{"formula": "cubic CdO2", "case": "fluorine substituting for oxygen, 1 in 16", "xc": "BLYP+D3(BJ)", "theoretical largest energy gap near the Fermi level [eV]": 1.544, "theoretical E_LUMO − E_HOMO [eV]": 0.000}